DFT results

Compound, Case, Functional, Remark, "Mean reaction energy per adsorbate for forming the adlayer from CH4(g) and H2(g), at 0.6 nm⁻² [eV]", "Mean reaction energy per adsorbate for forming the adlayer from CH4(g) and H2(g), at 1.9 nm⁻² [eV]", "Mean reaction energy per adsorbate for forming the adlayer from CH4(g) and H2(g), at 2.5 nm⁻² [eV]", "Mean reaction energy per adsorbate for forming the adlayer from CH4(g) and H2(g), at 3.1 nm⁻² [eV]", "Mean reaction energy per adsorbate for forming the adlayer from CH4(g) and H2(g), at 3.8 nm⁻² [eV]", "Mean reaction energy per adsorbate for forming the adlayer from CH4(g) and H2(g), at 4.4 nm⁻² [eV]"
adlayer of Cp on Sc/Si-terminated ScSi(010) (axes c < a < b), 1.6 nm² surface supercell, optB88-vdW//rev-vdW-DF2, not checked against measurements, 3.87, 3.89, 3.89, 4.05, 4.29, 4.41